Calculated properties

Within HSE06-D3(BJ)//r2SCAN+rVV10, the reaction Ba* + F* + HNMe2(g) → Ba(NMe2)* + HF(g) at a top Ba atom (originally bonded to 7 F) on (111)-oriented BaF₂ surface (1.48 nm² surface cell) (remark: not checked against measurements) is found to have a reaction energy of the ligand's uptake of 2.09 eV. The reaction Ga* + NMe3(g) → Ga(NMe3)* at a top Ga atom (originally bonded to 5 F) on GaF₃(01-12) (5-fold-coordinated site) (2.01 nm² surface cell) was studied in r2SCAN+rVV10 (remark: not checked against measurements), where its reaction energy of the ligand's uptake equals -2.11 eV. Within ωB97M-V//r2SCAN+rVV10, the reaction Zr* + F* + Ga(NMe2)3(g) → Zr(NMe2)* + GaF(NMe2)2(g) at a top Zr atom (originally bonded to 6 F) on amorphous ZrF4 (1.39 nm² cell) (remark: not checked against measurements; one site of one small amorphous model) is found to have a reaction energy of the ligand's uptake of 0.05 eV. Within HSE06-D3(BJ)//r2SCAN+rVV10, the reaction Si(CH3COO)2* + CH3COOH(g) → Si(CH3COO)3* + H* (on O) at a top Si atom (originally bonded to 4 O) on a-SiO₂ carrying 1.4 free OH nm⁻² (1.45 nm² surface cell) (remark: not checked against measurements; a state may be metastable; another Si also takes a fifth neighbour, which the equation doesn't show; one patch of a glass that a learned potential made; the site is in a strained three-membered ring; the surface is metastable, as it has a lower form) is found to have a reaction energy of the ligand's uptake of -0.85 eV. Within RPBE//r2SCAN+rVV10, the reaction HfH* + F* + H2(g) → HfH2* + HF(g) at a top Hf atom (originally bonded to 6 F; already out on the surface, 6.3 Å from its lattice site) on fluorinated (-111) facet of m-HfO₂ carrying 18.3 F per square nanometre (after surface restructuring, in a cell of 1.31 nm²) (remark: not checked against measurements; includes a rearrangement of the surface; the surface has many rebuilt forms, and lower ones may exist; the surface is metastable, as it has a lower form) is found to have a reaction energy of the ligand's uptake of 2.36 eV. The reaction Ti(tfac)2* + Htfac(g) → Ti(tfac)3* + H* (on O) (tfac = trifluoroacetylacetonate) at a top Ti atom (originally bonded to 5 O) on (110)-oriented rutile TiO₂ with a bare surface (1.15 nm² surface cell) was studied in r2SCAN+rVV10 (remark: not checked against measurements; a state may be metastable; crowded by its periodic images; sensitive to the slab's thickness), where its reaction energy of the ligand's uptake equals -0.72 eV. Within rev-vdW-DF2//r2SCAN+rVV10, the reaction Y* + F* + SiH4(g) → YH* + SiH3F(g) at a top Y atom (originally bonded to 3 O and 3 F) on fluorinated bixbyite Y2O3(111), with 3.1 F per nm² (1.94 nm² cell) (remark: not checked against measurements) is found to have a reaction energy of the ligand's uptake of 1.28 eV. Within rev-vdW-DF2//r2SCAN+rVV10, the reaction Sc(acac)* + Hacac(g) → Sc(acac)2* + H* (on O) at a top Sc atom (originally bonded to 5 O) on bare bixbyite Sc₂O₃(111) surface (1.67 nm² surface cell) (remark: not checked against measurements; a state may be metastable) is found to have a reaction energy of the ligand's uptake of -1.27 eV.